Crystal  Space group  Theory  Spectral reflectance R(λ) at 450 nm [%]  Spectral reflectance R(λ) at 550 nm [%]  Spectral reflectance R(λ) at 633 nm [%]  Spectral reflectance R(λ) at 650 nm [%]
Fe2Al  I4/mmm  r2SCAN meta-GGA  48  49  53  53
Au2Y2Zn  P4/mbm, #127  r2SCAN meta-GGA  42  50  63  65